{"formula": "Co2PtPdSi2 (cobalt platinum palladium silicide)", "sg": "P-4m2", "xc": "OFR2", "computed bandgap energy [eV]": 0.00}